Relaxed structures from a DFT study of interstitial C at the 30° Shockley partial in C (Fd-3m)

They can include metastable forms and reference structures, such as a clean host or a free molecule. Learned potentials proposed many of the starting structures, and made any amorphous part.

The defect in the perfect supercell (C577), relaxed in r2SCAN:
577
Lattice="13.0796 -12.3316 0 13.0796 12.3316 0 0 0 10.0687" pbc="T T T"
C 13.093 -12.312 0.008
C 13.087 -10.778 0.004
C 14.536 -10.271 0
C 10.173 -8.731 0.004
C 11.626 -8.218 0.001
C 7.266 -6.679 0.003
C 11.626 -6.678 -0.001
C 8.719 -6.165 0.001
C 8.72 -4.625 0
C 5.814 -4.112 0.002
C 5.814 -2.572 0.001
C 18.896 -2.571 0
C 23.325 -2.485 0.042
C 2.91 -2.056 0.005
C 20.351 -2.066 0.021
C 2.908 -0.516 0.003
C 15.986 -0.514 -0.001
C 20.35 -0.516 0.008
C 24.731 -0.481 0.014
C 17.44 0.001 0.001
C 21.803 0.005 0.013
C 17.439 1.542 0.002
C 21.8 1.546 0.008
C 14.532 2.055 -0.001
C 18.892 2.057 0.004
C 23.254 2.061 0.007
C 14.531 3.597 0.001
C 18.892 3.598 0.004
C 15.985 4.111 0.002
C 20.346 4.112 0.004
C 11.621 5.655 0
C 15.986 5.652 0.004
C 13.079 6.169 0.004
C 17.44 6.166 0.004
C 13.09 7.712 0.017
C 17.442 7.707 0.004
C 14.54 8.223 0.008
C 14.539 9.766 0.009
C 11.668 10.332 0.022
C 10.331 8.35 0.129
C 8.988 8.083 0.453
C 18.171 -6.678 1.244
C 19.661 -4.61 1.244
C 7.991 2.046 1.25
C 7.984 3.584 1.243
C 5.085 4.104 1.248
C 9.44 4.111 1.24
C 9.427 5.669 1.215
C 6.558 6.159 1.234
C 10.9 6.187 1.249
C 12.358 -10.266 1.264
C 12.355 -8.729 1.26
C 16.712 -8.735 1.253
C 9.446 -8.218 1.262
C 13.807 -8.218 1.257
C 9.446 -6.678 1.26
C 13.806 -6.678 1.255
C 6.54 -6.165 1.261
C 10.899 -6.165 1.258
C 15.259 -6.165 1.252
C 6.541 -4.625 1.26
C 10.899 -4.625 1.256
C 15.261 -4.624 1.252
C 7.994 -4.112 1.258
C 12.352 -4.111 1.255
C 16.716 -4.111 1.25
C 3.637 -2.57 1.263
C 7.994 -2.572 1.257
C 12.353 -2.57 1.255
C 16.714 -2.569 1.255
C 21.066 -2.481 1.338
C 5.088 -2.058 1.26
C 9.447 -2.058 1.255
C 13.806 -2.056 1.255
C 18.168 -2.054 1.259
C 22.548 -1.998 1.3
C 0.737 -0.503 1.268
C 5.087 -0.518 1.258
C 9.447 -0.518 1.253
C 13.806 -0.514 1.255
C 18.167 -0.511 1.261
C 22.537 -0.481 1.283
C 2.186 0.004 1.263
C 6.54 -0.006 1.255
C 10.9 -0.004 1.253
C 15.259 0 1.257
C 19.619 0.007 1.268
C 23.992 0.024 1.274
C 2.183 1.545 1.26
C 6.537 1.532 1.252
C 10.899 1.537 1.251
C 15.259 1.542 1.258
C 19.619 1.546 1.264
C 23.985 1.556 1.268
C 3.633 2.054 1.256
C 12.352 2.054 1.254
C 16.712 2.057 1.26
C 21.073 2.061 1.266
C 12.351 3.597 1.255
C 16.712 3.598 1.261
C 21.072 3.6 1.263
C 13.805 4.111 1.259
C 18.165 4.112 1.262
C 13.806 5.653 1.262
C 18.166 5.652 1.262
C 15.261 6.167 1.263
C 10.991 7.741 1.327
C 15.267 7.708 1.267
C 12.41 8.234 1.304
C 16.717 8.221 1.264
C 12.382 9.784 1.283
C 13.823 10.288 1.274
C 21.102 -3.973 1.441
C 13.084 -10.783 2.522
C 14.535 -10.272 2.518
C 10.174 -8.729 2.522
C 14.534 -8.732 2.515
C 11.627 -8.216 2.519
C 15.986 -8.22 2.511
C 7.266 -6.678 2.52
C 11.626 -6.677 2.516
C 15.987 -6.679 2.508
C 8.719 -6.165 2.518
C 13.079 -6.165 2.514
C 17.442 -6.165 2.504
C 8.72 -4.625 2.517
C 13.079 -4.624 2.513
C 17.445 -4.622 2.506
C 5.815 -4.112 2.52
C 10.173 -4.112 2.515
C 14.532 -4.11 2.511
C 18.903 -4.105 2.507
C 5.815 -2.571 2.518
C 10.173 -2.571 2.514
C 14.533 -2.569 2.513
C 18.894 -2.556 2.522
C 2.914 -2.053 2.524
C 7.268 -2.058 2.516
C 11.626 -2.057 2.513
C 15.986 -2.054 2.514
C 2.912 -0.512 2.521
C 7.267 -0.518 2.513
C 11.627 -0.517 2.512
C 15.986 -0.513 2.516
C 20.339 -0.48 2.545
C 24.716 -0.499 2.532
C 0.008 0.01 2.527
C 4.362 -0.001 2.517
C 8.72 -0.005 2.511
C 13.079 -0.001 2.513
C 17.439 0.003 2.519
C 21.801 0.024 2.537
C 4.361 1.54 2.514
C 8.719 1.536 2.508
C 13.079 1.541 2.513
C 17.438 1.544 2.519
C 21.8 1.556 2.53
C 5.813 2.052 2.51
C 10.172 2.053 2.506
C 14.532 2.056 2.516
C 18.891 2.06 2.523
C 23.255 2.066 2.526
C 5.812 3.594 2.506
C 10.169 3.597 2.502
C 14.532 3.597 2.518
C 18.892 3.6 2.521
C 7.266 4.107 2.502
C 11.623 4.114 2.511
C 15.986 4.111 2.519
C 20.345 4.113 2.522
C 7.268 5.654 2.499
C 11.623 5.658 2.514
C 15.987 5.652 2.521
C 8.712 6.186 2.498
C 13.085 6.17 2.523
C 17.44 6.166 2.521
C 13.114 7.714 2.544
C 17.443 7.707 2.522
C 14.553 8.224 2.536
C 14.546 9.768 2.53
C 11.643 10.293 2.54
C 23.27 -2.543 2.551
C 20.337 -1.998 2.559
C 8.731 7.742 2.609
C 10.207 8.243 2.573
C 12.355 -10.271 3.781
C 12.353 -8.731 3.777
C 16.712 -8.736 3.769
C 9.446 -8.217 3.78
C 13.806 -8.219 3.774
C 9.446 -6.678 3.777
C 13.805 -6.678 3.771
C 18.164 -6.68 3.762
C 6.54 -6.165 3.779
C 10.899 -6.164 3.775
C 15.258 -6.165 3.767
C 6.541 -4.625 3.778
C 10.899 -4.625 3.773
C 15.257 -4.624 3.767
C 19.62 -4.622 3.771
C 7.994 -4.112 3.776
C 12.351 -4.111 3.771
C 16.711 -4.11 3.765
C 21.077 -4.099 3.818
C 3.639 -2.569 3.782
C 7.994 -2.572 3.774
C 12.352 -2.571 3.771
C 16.71 -2.567 3.772
C 21.073 -2.548 3.803
C 5.09 -2.057 3.778
C 9.447 -2.058 3.772
C 13.805 -2.055 3.771
C 18.162 -2.05 3.777
C 22.532 -2.038 3.801
C 0.732 -0.509 3.784
C 5.089 -0.516 3.775
C 9.447 -0.518 3.769
C 13.806 -0.514 3.772
C 18.163 -0.506 3.78
C 22.529 -0.499 3.794
C 2.184 0.002 3.78
C 6.541 -0.004 3.772
C 10.9 -0.004 3.768
C 15.258 0.001 3.774
C 19.614 0.021 3.792
C 23.984 0.01 3.789
C 2.182 1.543 3.776
C 6.54 1.537 3.768
C 10.899 1.538 3.766
C 15.259 1.542 3.775
C 23.981 1.549 3.785
C 19.616 1.554 3.787
C 3.634 2.055 3.772
C 7.993 2.05 3.765
C 12.352 2.055 3.77
C 16.712 2.057 3.778
C 21.071 2.065 3.786
C 7.992 3.593 3.76
C 12.351 3.598 3.771
C 16.712 3.598 3.779
C 21.072 3.602 3.782
C 5.085 4.108 3.765
C 9.445 4.109 3.758
C 13.806 4.111 3.776
C 18.165 4.112 3.78
C 9.446 5.654 3.755
C 13.807 5.652 3.78
C 18.166 5.653 3.78
C 6.538 6.165 3.759
C 10.901 6.171 3.776
C 15.262 6.166 3.782
C 10.918 7.717 3.807
C 15.271 7.709 3.788
C 12.37 8.227 3.799
C 16.72 8.221 3.784
C 12.365 9.771 3.795
C 13.815 10.281 3.789
C 13.08 -10.787 5.039
C 14.533 -10.275 5.035
C 10.172 -8.731 5.039
C 14.531 -8.735 5.031
C 11.625 -8.219 5.036
C 15.983 -8.223 5.027
C 7.266 -6.678 5.038
C 11.625 -6.678 5.033
C 15.981 -6.681 5.024
C 8.719 -6.165 5.036
C 13.077 -6.165 5.03
C 17.432 -6.168 5.02
C 8.72 -4.625 5.034
C 13.076 -4.624 5.028
C 17.429 -4.625 5.021
C 5.816 -4.112 5.038
C 10.173 -4.112 5.032
C 14.526 -4.111 5.026
C 18.881 -4.112 5.019
C 5.816 -2.571 5.035
C 10.174 -2.572 5.03
C 14.53 -2.569 5.029
C 18.888 -2.566 5.034
C 2.911 -2.055 5.04
C 7.268 -2.059 5.032
C 11.627 -2.058 5.029
C 15.982 -2.054 5.03
C 20.343 -2.043 5.049
C 2.909 -0.514 5.037
C 7.267 -0.519 5.03
C 11.627 -0.518 5.027
C 15.984 -0.512 5.033
C 20.343 -0.503 5.047
C 24.709 -0.508 5.047
C 0.003 0.004 5.043
C 4.361 -0.002 5.033
C 8.721 -0.006 5.027
C 13.079 -0.001 5.03
C 17.436 0.004 5.037
C 21.799 0.009 5.049
C 4.359 1.539 5.03
C 8.72 1.534 5.023
C 13.079 1.54 5.03
C 17.437 1.545 5.038
C 21.799 1.548 5.045
C 10.174 2.048 5.021
C 5.812 2.05 5.026
C 14.532 2.055 5.033
C 18.89 2.062 5.043
C 23.253 2.061 5.042
C 5.81 3.591 5.022
C 10.173 3.588 5.018
C 14.532 3.597 5.035
C 18.891 3.601 5.041
C 7.264 4.103 5.017
C 11.626 4.109 5.029
C 15.985 4.111 5.037
C 20.345 4.114 5.04
C 7.262 5.646 5.013
C 11.626 5.652 5.034
C 15.986 5.652 5.039
C 8.717 6.16 5.012
C 13.08 6.167 5.04
C 17.44 6.166 5.039
C 8.717 7.709 5.034
C 17.443 7.707 5.04
C 14.539 8.222 5.047
C 14.538 9.764 5.045
C 23.257 -2.562 5.055
C 13.086 7.71 5.051
C 10.177 8.226 5.056
C 11.631 10.282 5.051
C 12.352 -10.274 6.297
C 12.351 -8.734 6.294
C 16.708 -8.74 6.284
C 9.446 -8.219 6.297
C 13.803 -8.221 6.29
C 9.446 -6.679 6.295
C 13.801 -6.68 6.287
C 18.154 -6.687 6.275
C 6.54 -6.165 6.296
C 10.899 -6.165 6.292
C 15.251 -6.168 6.283
C 6.541 -4.625 6.295
C 10.899 -4.625 6.291
C 15.247 -4.625 6.281
C 19.6 -4.632 6.265
C 7.994 -4.112 6.293
C 12.352 -4.111 6.289
C 16.692 -4.112 6.277
C 21.064 -4.118 6.25
C 3.636 -2.57 6.297
C 7.994 -2.572 6.291
C 12.352 -2.571 6.289
C 16.706 -2.569 6.287
C 21.07 -2.57 6.298
C 5.088 -2.058 6.294
C 9.447 -2.06 6.289
C 13.805 -2.056 6.289
C 18.16 -2.053 6.291
C 22.525 -2.053 6.309
C 0.728 -0.512 6.3
C 5.087 -0.518 6.291
C 9.447 -0.521 6.286
C 13.806 -0.514 6.29
C 18.163 -0.512 6.295
C 22.526 -0.511 6.307
C 2.181 -0.001 6.296
C 6.54 -0.006 6.288
C 10.902 -0.008 6.284
C 15.258 0.001 6.292
C 19.618 0.003 6.303
C 23.98 0.003 6.304
C 2.179 1.54 6.292
C 6.538 1.533 6.284
C 10.902 1.529 6.28
C 15.258 1.542 6.293
C 19.618 1.545 6.301
C 23.979 1.544 6.3
C 7.992 2.044 6.279
C 3.631 2.051 6.288
C 12.353 2.052 6.288
C 16.711 2.057 6.296
C 21.072 2.058 6.302
C 7.99 3.582 6.274
C 12.353 3.595 6.289
C 16.712 3.598 6.296
C 21.072 3.599 6.299
C 5.079 4.103 6.279
C 9.447 4.091 6.27
C 13.805 4.11 6.293
C 18.165 4.113 6.298
C 9.443 5.631 6.262
C 13.804 5.652 6.298
C 18.166 5.653 6.298
C 6.527 6.155 6.267
C 10.895 6.162 6.293
C 15.259 6.166 6.299
C 10.897 7.707 6.314
C 15.262 7.708 6.302
C 12.353 8.222 6.31
C 16.715 8.22 6.299
C 12.355 9.765 6.308
C 13.809 10.278 6.303
C 14.529 -8.737 7.548
C 15.979 -8.226 7.543
C 15.974 -6.685 7.539
C 13.077 -6.166 7.548
C 17.419 -6.175 7.531
C 13.077 -4.625 7.548
C 17.406 -4.629 7.524
C 10.173 -4.112 7.55
C 14.529 -4.111 7.546
C 18.836 -4.121 7.51
C 10.174 -2.572 7.548
C 14.531 -2.569 7.548
C 18.881 -2.574 7.546
C 7.267 -2.06 7.549
C 11.627 -2.058 7.547
C 15.984 -2.055 7.548
C 7.266 -0.521 7.546
C 11.627 -0.518 7.546
C 4.359 -0.005 7.549
C 8.72 -0.01 7.543
C 13.079 -0.002 7.548
C 4.356 1.535 7.546
C 8.719 1.526 7.538
C 13.079 1.54 7.548
C 5.808 2.044 7.541
C 10.177 2.034 7.533
C 5.804 3.582 7.536
C 10.178 3.561 7.525
C 7.257 4.088 7.529
C 11.624 4.104 7.546
C 7.249 5.626 7.517
C 8.71 6.126 7.495
C 8.691 7.685 7.46
C 13.079 -10.789 7.555
C 14.531 -10.277 7.551
C 10.172 -8.733 7.555
C 11.625 -8.219 7.553
C 7.266 -6.679 7.555
C 11.625 -6.679 7.551
C 8.719 -6.166 7.553
C 8.72 -4.625 7.552
C 5.814 -4.112 7.554
C 5.814 -2.572 7.552
C 23.251 -2.571 7.569
C 2.909 -2.056 7.556
C 20.345 -2.066 7.561
C 2.908 -0.516 7.553
C 15.985 -0.513 7.551
C 20.346 -0.519 7.562
C 24.707 -0.511 7.562
C 0.002 0.002 7.558
C 17.439 0.001 7.554
C 21.8 -0.001 7.565
C 17.439 1.542 7.555
C 21.799 1.542 7.561
C 14.532 2.055 7.551
C 18.892 2.057 7.558
C 23.252 2.058 7.558
C 14.531 3.597 7.553
C 18.892 3.598 7.557
C 15.985 4.111 7.554
C 20.345 4.112 7.556
C 11.619 5.653 7.554
C 15.985 5.652 7.556
C 13.075 6.167 7.558
C 17.439 6.166 7.556
C 13.077 7.71 7.567
C 17.441 7.707 7.556
C 10.151 8.221 7.571
C 14.533 8.222 7.562
C 14.536 9.764 7.56
C 11.628 10.278 7.566
C 20.953 -4.184 8.627
C 19.534 -4.647 8.73
C 9.445 5.554 8.742
C 12.354 -10.272 8.814
C 12.352 -8.732 8.811
C 16.704 -8.744 8.801
C 9.446 -8.219 8.813
C 13.805 -8.22 8.808
C 9.446 -6.679 8.812
C 13.804 -6.679 8.806
C 18.141 -6.701 8.785
C 6.54 -6.166 8.813
C 10.899 -6.165 8.81
C 15.256 -6.167 8.803
C 19.573 -6.205 8.768
C 6.541 -4.625 8.812
C 10.899 -4.625 8.808
C 15.256 -4.625 8.805
C 7.994 -4.112 8.81
C 12.352 -4.111 8.807
C 16.707 -4.112 8.8
C 3.635 -2.571 8.814
C 7.994 -2.572 8.808
C 12.353 -2.571 8.807
C 16.711 -2.57 8.807
C 21.073 -2.613 8.824
C 5.087 -2.059 8.811
C 9.447 -2.059 8.807
C 13.806 -2.056 8.807
C 18.166 -2.057 8.809
C 22.538 -2.069 8.834
C 0.731 -0.508 8.816
C 5.085 -0.52 8.808
C 9.447 -0.52 8.804
C 13.806 -0.515 8.807
C 18.166 -0.515 8.812
C 22.526 -0.517 8.825
C 2.182 0 8.812
C 6.538 -0.01 8.805
C 10.9 -0.006 8.804
C 15.259 0 8.809
C 19.621 -0.002 8.818
C 23.984 0.006 8.821
C 2.179 1.54 8.809
C 6.534 1.526 8.8
C 10.9 1.533 8.801
C 15.259 1.542 8.81
C 19.62 1.542 8.816
C 23.98 1.546 8.816
C 3.628 2.048 8.805
C 7.988 2.034 8.794
C 12.352 2.052 8.806
C 16.712 2.056 8.812
C 21.073 2.057 8.817
C 7.983 3.561 8.785
C 12.351 3.595 8.807
C 16.712 3.597 8.813
C 21.072 3.598 8.815
C 5.07 4.091 8.795
C 9.453 4.051 8.765
C 13.804 4.111 8.811
C 18.165 4.112 8.814
C 13.804 5.653 8.814
C 18.166 5.652 8.814
C 10.879 6.158 8.82
C 15.259 6.167 8.815
C 15.262 7.708 8.817
C 12.349 8.226 8.829
C 16.715 8.22 8.815
C 12.361 9.775 8.825
C 13.812 10.28 8.818
C 10.877 7.72 8.853
C 8.455 7.329 9.616
C 8.651 5.974 9.939
C 18.905 -4.111 10.047
C 7.229 4.052 10.047
C 7.212 5.555 10.027
C 14.534 -8.732 10.066
C 15.985 -8.222 10.063
C 15.985 -6.68 10.061
C 13.079 -6.165 10.066
C 17.438 -6.17 10.055
C 13.079 -4.625 10.065
C 17.444 -4.627 10.06
C 10.173 -4.112 10.067
C 14.532 -4.111 10.064
C 10.173 -2.571 10.066
C 14.533 -2.57 10.065
C 7.267 -2.059 10.067
C 11.627 -2.058 10.065
C 15.986 -2.056 10.066
C 7.266 -0.52 10.065
C 11.627 -0.517 10.064
C 4.357 -0.007 10.068
C 8.72 -0.007 10.063
C 13.079 -0.001 10.065
C 4.354 1.53 10.064
C 8.718 1.532 10.059
C 13.079 1.54 10.066
C 5.8 2.034 10.06
C 10.173 2.046 10.06
C 5.792 3.562 10.055
C 10.172 3.584 10.052
C 11.623 4.109 10.065
